DFT results

SrPt(BO3)2 (R-3), at 600 K | r2SCAN | 50% quantile of the κ_L-weighted phonon frequency distribution: 69 1/cm | 90% quantile of the κ_L-weighted phonon frequency distribution: 165 1/cm
orthorhombic BiGaSe5Sr2 (Cmc2_1), at 300 K | r²SCAN+rVV10 | 50% quantile of the κ_L-weighted phonon frequency distribution: 33 1/cm | 90% quantile of the κ_L-weighted phonon frequency distribution: 109 1/cm